formula; symmetry; method; remark; ΔEf [eV/atom]
Pb2Sn2TeSSe2; Pm, no. 6; mBEEF; doubtful: it includes the strain energy of another functional's geometry; -0.39
HfZrAu4Cu2Zn4; C2/m, no. 12; r2SCAN+SOC; -; -0.33
KVBrCl5; Imm2, no. 44; r2SCAN meta-GGA; -; -1.42
Mg2Hg4SeS5; Cm; PET-OMat-S (machine-learned potential); -; -0.54
V2Ni3; I4/mmm; r2SCAN+rVV10; doubtful: it includes the strain energy of another functional's geometry; -0.15
HfAg5; P4/mmm, no. 123; r2SCAN meta-GGA; -; 0.04
Ti3C2; P-3m1, no. 164; r2SCAN+SOC; -; -0.90
BaPbHf2O6; Cm, no. 8; r2SCAN+rVV10; -; -3.16
Ca2AgAuP2; C2/m, no. 12; r2SCAN+D4; doubtful: it includes the strain energy of another functional's geometry; -0.91
Hf3Ta5V4; I4mm; r2SCAN meta-GGA; -; 0.10
BaWF6; R-3m, no. 166; DFT (PBEsol); doubtful: it relaxed to a cell whose proportions differ from the given one's by over 8%; -2.87
RbIO3 (rubidium iodate); Pmn21, no. 31; DFT (PBEsol); -; -1.07
MgZr3Zn2NiAl2; Amm2, no. 38; HSE06 hybrid DFT; -; -0.46
In5Al3Sb8; R3m, no. 160; optB88-vdW; doubtful: it includes the strain energy of another functional's geometry; -0.15
Pb4MgS5; R-3m, no. 166; TPSS; doubtful: it includes the strain energy of another functional's geometry; -0.74
LaTiBiO6; P312, no. 149; DFT (PBEsol); -; -2.38